compound & symmetry & system & theory & remark & result \\
\hline
Ruddlesden-Popper Sr2SnO4 & I4/mmm & at 1.5 GPa & DFT-r2SCAN & - & m_e* 0.37 m₀ \\
PbB2HfO6 & R-3 & - & DFT-PBEsol & - & K_0 116 GPa \\
In5BP4Sb2 & Pm & - & DFT-HSE06 & doubtful: it includes the strain energy of another functional's geometry & formation enthalpy -0.14 eV atom⁻¹ \\
NbGe2 & Pnma & - & r²SCAN+D3(BJ) & - & volume 16.8 A^3/atom \\
Y3IrZn2 & P4/mmm & - & DFT-PBEsol & - & formation enthalpy -0.52 eV atom⁻¹ \\
LaInS2 & R-3m & - & DFT-PBEsol & - & Voigt–Reuss–Hill shear modulus 20.60 GPa; Hill-averaged Young's modulus 53.41 GPa; elastic stiffness coefficient c11 73.93 GPa; elastic stiffness coefficient c12 25.92 GPa; elastic stiffness coefficient c13 32.13 GPa \\
BiCa2I & Imma & - & DFT-PBEsol & doubtful: the gap is so narrow that the bands may be inverted & m_e* 0.26 m₀ \\
VMnCsCl6 & P312 & - & MACE-MPA-0 (machine-learned potential) & - & lowest Γ-point phonon frequency excluding acoustic modes (imaginary reported as negative) 42.60 cm⁻¹ \\
ScTaMoIr & F-43m & on the lattice of TiTaMoIr & WC & - & calculated bandgap energy 0.00 eV \\
CuV2Si & Ama2 & - & DFT-PBEsol & - & volume 12.6 A^3/atom \\
GaAl2Zn3Au3Ti3 & P-1 & P-1 order with 44% unlike pairs & DFT-PBEsol & - & formation enthalpy -0.41 eV atom⁻¹ \\
Sr4RaO5 & C2/m & - & DFT-PBEsol & - & formation enthalpy -2.71 eV atom⁻¹ \\